{"formula": "MoSe2 (N = 5) in the AbA–CaC–BcB–CaC–AbA stacking order", "case": "stacking sequence read from the bottom up, capital letters denote anions", "xc": "HSE06 on r²SCAN+rVV10 geometries", "remark": "not checked against measurements", "mean on-site electrostatic potential of layer 2 with respect to that of layer 1 (layers labeled from the bottom) [mV]": 54.4, "mean on-site electrostatic potential of layer 3 with respect to that of layer 2 (layers labeled from the bottom) [mV]": 46.7, "mean on-site electrostatic potential of layer 4 with respect to that of layer 3 (layers labeled from the bottom) [mV]": -46.7, "mean on-site electrostatic potential of layer 5 with respect to that of layer 4 (layers labeled from the bottom) [mV]": -54.4}
{"formula": "a 4-layer stack of GaSe in AbbA BccB CaaC AccA stacking", "case": "sites lettered from the bottom, anions in capitals", "xc": "LDA", "remark": "not checked against measurements", "mean on-site electrostatic potential of layer 2 with respect to that of layer 1 (layers labeled from the bottom) [mV]": -21.2, "mean on-site electrostatic potential of layer 3 with respect to that of layer 2 (layers labeled from the bottom) [mV]": -31.3, "mean on-site electrostatic potential of layer 4 with respect to that of layer 3 (layers labeled from the bottom) [mV]": -9.2}
{"formula": "a 5-layer stack of H-MoTe2 in AbA CaC AbA BcB CaC stacking", "case": "sites lettered from the bottom, anions in capitals", "xc": "rev-vdW-DF2", "remark": "not checked against measurements", "mean on-site electrostatic potential of layer 2 with respect to that of layer 1 (layers labeled from the bottom) [mV]": 62.9, "mean on-site electrostatic potential of layer 3 with respect to that of layer 2 (layers labeled from the bottom) [mV]": -55.6, "mean on-site electrostatic potential of layer 4 with respect to that of layer 3 (layers labeled from the bottom) [mV]": -58.7, "mean on-site electrostatic potential of layer 5 with respect to that of layer 4 (layers labeled from the bottom) [mV]": -65.9}
{"formula": "6-layer MoS2 multilayer stacked AbA BcB CaC AbA CaC BcB from the bottom up", "case": "stacking sequence read from the bottom up, capital letters denote anions", "xc": "rev-vdW-DF2 with spin-orbit coupling", "remark": "not checked against measurements", "mean on-site electrostatic potential of layer 2 with respect to that of layer 1 (layers labeled from the bottom) [mV]": -53.1, "mean on-site electrostatic potential of layer 3 with respect to that of layer 2 (layers labeled from the bottom) [mV]": -63.2, "mean on-site electrostatic potential of layer 4 with respect to that of layer 3 (layers labeled from the bottom) [mV]": -61.6, "mean on-site electrostatic potential of layer 5 with respect to that of layer 4 (layers labeled from the bottom) [mV]": 61.5, "mean on-site electrostatic potential of layer 6 with respect to that of layer 5 (layers labeled from the bottom) [mV]": 53.0}
{"formula": "4-layer GaS slab in the AbbA/CaaC/AbbA/BaaB stacking order", "case": "stacking sequence read from the bottom up, capital letters denote anions", "xc": "r²SCAN+rVV10", "remark": "not checked against measurements", "mean on-site electrostatic potential of layer 2 with respect to that of layer 1 (layers labeled from the bottom) [mV]": 16.9, "interlayer charge transfer (electrons moving from layer 1 up to layer 2) [×10¹² cm⁻²]": -0.55, "mean on-site electrostatic potential of layer 3 with respect to that of layer 2 (layers labeled from the bottom) [mV]": -10.6, "interlayer charge transfer (electrons moving from layer 2 up to layer 3) [×10¹² cm⁻²]": 0.53, "mean on-site electrostatic potential of layer 4 with respect to that of layer 3 (layers labeled from the bottom) [mV]": -6.1, "interlayer charge transfer (electrons moving from layer 3 up to layer 4) [×10¹² cm⁻²]": 0.02}